Simulation summary

| Formula | Symmetry | Case | Theory | Remark | Transverse Lorentz-force magnetoresistance Δρ/ρ (mean over three axes, B × MFP = 100 T nm) [%] | Transverse Lorentz-force magnetoresistance Δρ/ρ (mean over three axes, B × MFP = 1000 T nm) [%] | Longitudinal orbital magnetoresistance Δρ/ρ at Bℓ = 100 T nm, averaged over three axes [%] | Longitudinal orbital magnetoresistance Δρ/ρ at Bℓ = 1000 T nm, averaged over three axes [%] |
|---|---|---|---|---|---|---|---|---|
| C15 SrPt₂ | - | r²SCAN geometry | LAK + Boltzmann transport with a constant mean free path | not checked against measurements | 1.4 | 52 | 0.76 | 18 |
| Sc2BC2 | I4/mmm | r2SCAN structure | r²SCAN + Boltzmann transport with a constant mean free path | not checked against measurements | 0.71 | 16 | 0.31 | 9.0 |
| orthorhombic PtGe | - | crystal structure from r2SCAN, cell edges b, a, c in order of increasing length | HSE06 + Boltzmann transport with a constant mean free path | not checked against measurements | 1.2 | 35 | 0.45 | 8.9 |
| YNi₄As₂ | P4₂/mnm, tetragonal | r²SCAN geometry | r²SCAN + Boltzmann transport with a constant mean free path | not checked against measurements | 3.3 | 58 | 1.7 | 24 |
| Ti₃Pd₅ | P4/mmm, tetragonal | r²SCAN geometry | r²SCAN + Boltzmann transport with a constant mean free path | not checked against measurements; the lattice has imaginary phonons at 295 K in one or more functionals | 2.2 | 54 | 0.78 | 11 |
| ThCr2Si2-type SrRh₂As₂ | - | r²SCAN geometry | LAK + Boltzmann transport with a constant mean free path | not checked against measurements | 0.90 | 33 | 0.30 | 10 |
| Pt₂Sn₃ | P6₃/mmc, hexagonal | r²SCAN geometry | HSE06 + Boltzmann transport with a constant mean free path | not checked against measurements | 1.3 | 37 | 0.62 | 9.6 |
| B2 RhGa | - | r²SCAN geometry | PBEsol + Boltzmann transport with a constant mean free path | not checked against measurements | 0.47 | 22 | 0.049 | 1.2 |
| CaRhSn₂ | Cmcm, orthorhombic | structure optimized with r2SCAN, axes chosen so that b > c > a | r²SCAN+SOC + Boltzmann transport with a constant mean free path | not checked against measurements | 2.1 | 43 | 0.55 | 10 |
| D8m W₅Si₃ | - | r²SCAN geometry | r²SCAN+SOC + Boltzmann transport with a constant mean free path | not checked against measurements | 1.5 | 48 | 0.47 | 10 |
| HfReSi | P6̄2m, hexagonal | r²SCAN geometry | LAK + Boltzmann transport with a constant mean free path | not checked against measurements | 1.0 | 32 | 0.64 | 13 |
| Hf2In5 | P4/mbm | r2SCAN structure | PBEsol + Boltzmann transport with a constant mean free path | not checked against measurements | 4.8 | 99 | 2.8 | 42 |
| ZrNiP₂ | P4/nmm, tetragonal | r²SCAN geometry | r²SCAN+SOC + Boltzmann transport with a constant mean free path | not checked against measurements | 3.0 | 78 | 1.7 | 20 |
| Hf₂Zn | I4/mmm, tetragonal | r²SCAN geometry | r²SCAN + Boltzmann transport with a constant mean free path | not checked against measurements | 0.62 | 28 | 0.38 | 18 |
| Rh₅Ge₃ | Pbam, orthorhombic | r2SCAN-relaxed structure, c < a < b | PBEsol + Boltzmann transport with a constant mean free path | not checked against measurements | 2.7 | 59 | 1.1 | 22 |
| BaAg₂Ge₂ | I4/mmm, tetragonal | r²SCAN geometry | HSE06 + Boltzmann transport with a constant mean free path | not checked against measurements | 0.65 | 25 | 0.28 | 10 |